Computed values

With r²SCAN+rVV10, we obtain for Y$_{5}$Ge$_{3}$ [P6$_{3}$/mcm] an elongation ratio of the Wulff shape of 1, a flatness of the equilibrium crystal shape of 1.21, an area fraction of the dominant facet family in the Wulff shape of 31 %, an area-averaged γ of the equilibrium crystal shape (ECS) of 1.449 J m-2, an energy of formation of a 5 nm nanocrystal of -0.670 eV/atom and an equilibrium crystal shape (ECS) sphericity Ψ of 0.97. With r2SCAN, we obtain for Ti$_{5}$Si$_{4}$ [P4$_{1}$2$_{1}$2] an elongation ratio of the Wulff shape of 1.06, a flatness of the equilibrium crystal shape of 1, an area fraction of the dominant facet family in the Wulff shape of 24 %, an area-averaged γ of the equilibrium crystal shape (ECS) of 2.136 J m-2, an energy of formation of a 5 nm nanocrystal of -0.572 eV/atom and an equilibrium crystal shape (ECS) sphericity Ψ of 0.97.